monoclinic hafnium dioxide, complex of hydrogen at an interstitial site and lanthanum substituting for hafnium, charge +1, spin 1/2, about C1 symmetry, nucleus: Hf with 7 O at 2.03 to 2.23 Å, 3.1 Å from the atom with the most spin by PBEsol on HSE06 geometries (remark: the isotropic part lacks core polarization) => A_iso(¹⁷⁷Hf) -6.97 MHz, axial part (A∥ − A_iso)/2 of the ¹⁷⁷Hf hyperfine tensor -0.26 MHz